compound  case  functional  remark  ⁶⁷Zn quadrupole coupling C_Q (eQV_zz/h) [MHz]
InGaZnO4 quenched into the amorphous state at 270 K ps⁻¹  Zn atom (bonded to 3 O at 1.88 to 1.94 Å), defect-free, quenched sample 6  LAK on r2SCAN geometries  such values missed their lab check; a learned potential made the glass  49.3